First-principles data

compound	case	functional	remark	result
elementary step TiH(NH)F* → TiH(NH)* + F* at the N/Ti-terminated (100) surface of TiN	-	optB88-vdW//rev-vdW-DF2	this method puts whole depositions too far uphill	energy change of the surface reaction, each species adsorbed on its own 1.22 eV
the reaction H2* → 2 H* on Ru(0001) precovered with 1.9 acac per nm²	1.59 nm² cell, acac: acetylacetonate	RPBE//rev-vdW-DF2	not checked against measurements; an adsorbed state may be short-lived	energy change of the surface reaction, each species adsorbed on its own -0.53 eV
cyclo[C(CH$_{2}$CH$_{3}$)CH$_{2}$CH$_{2}$CH$_{2}$CHCH]* + * → cyclo[C(CH$_{2}$CH$_{3}$)CH$_{2}$CH$_{2}$CHCHCH]* + H* over Mo(321)	-	RPBE//rev-vdW-DF2	not checked against measurements	energy change of the surface reaction, each species adsorbed on its own -0.15 eV
amorphous HfO$_{2}$ with 6.7 OH per 100 Å² of surface	reaction BuNH2 → C4H10N* + H* (by N-H scission; BuNH2 = butylamine), lateral cell area: 1.19 nm²	rev-vdW-DF2//r2SCAN+rVV10	not checked against measurements; one patch of a glass that a learned potential made	energy of the adsorbed products relative to the separated reactants -0.20 eV
decomposition of adsorbed Ir(CH$_{2}$CHCH$_{2}$)$_{3}$ to adsorbed Ir(CH$_{2}$CHCH$_{2}$)$_{2}$ and adsorbed CH$_{2}$CHCH$_{2}$ on the Ir(111) surface	-	RPBE//rev-vdW-DF2	this method puts whole depositions too far uphill	energy change of the surface reaction, each species adsorbed on its own -2.20 eV
amorphous SiO$_{2}$ with 4.1 OH per 100 Å² of surface	reaction O-[C5H13O2Si]* + HfCp(NMe2)3 → O-Hf(C5H5)(NMe2)2* + [C5H13O2Si]NMe2 (HfCp(NMe2)3 = (cyclopentadienyl)tris(dimethylamido)hafnium) at a full inhibitor layer of trimethoxy(propyl)silane (bound by Si(nPr)(OMe)3 + H* → SiC5H13O2* + CH4O; 2.8 per nm²), less one molecule per cell,, lateral cell area: 1.45 nm²	rev-vdW-DF2//r2SCAN+rVV10	not checked against measurements; one patch of a glass that a learned potential made; the slab has a lower form	energy of the adsorbed products relative to the separated reactants 1.05 eV
step from cyclo[CH(O)CHCH$_{2}$CHCHCH]* and O* (initial state) to cyclo[CCH(O)CHCHCHCH$_{2}$]* and OH* (final state) on the Rh(211) facet	-	optB88-vdW//rev-vdW-DF2	not checked against measurements	energy change of the surface reaction, each species adsorbed on its own -0.31 eV
reaction Ti(CH3CH(CH2)CH3)CpCl2* + H* → TiCpCl2* + CH3CH(CH3)CH3* on Al-terminated γ-TiAl(110)	-	r2SCAN+rVV10//rev-vdW-DF2	this method puts whole depositions too far uphill; the energy of spin polarization is rev-vdW-DF2's; the slab's lower magnetic state isn't used	energy change of the surface reaction, each species adsorbed on its own -0.85 eV
H$_{2}$(ads) → 2 H(ads) on W(110)	-	RPBE//rev-vdW-DF2	not checked against measurements	energy change of the surface reaction, each species adsorbed on its own -1.01 eV
*AlH(CH$_{3}$)I → *AlH(CH$_{3}$) + *I on theta-CuAl$_{2}$(001) (Al-terminated)	-	rev-vdW-DF2	this method puts whole depositions too far uphill	energy change of the surface reaction, each species adsorbed on its own 0.06 eV
the reaction MoO(OH)Br2* → MoOBr2* + OH* on Si-terminated hexagonal MoSi2(10-11)	-	optB88-vdW//rev-vdW-DF2	this method puts whole depositions too far uphill	energy change of the surface reaction, each species adsorbed on its own -0.91 eV
reaction Mo(NH3)* → Mo* + NH3* on Mo/N-terminated β-Mo2N(001)	-	optB88-vdW//rev-vdW-DF2	this method puts whole depositions too far uphill; the program warned about an electronic state	energy change of the surface reaction, each species adsorbed on its own 0.10 eV